First-principles data

Ga<sub>10</sub>CaO<sub>16</sub> (R3m, No. 160), (0001) slab; r²SCAN; surface energy γ 0.9 J/m²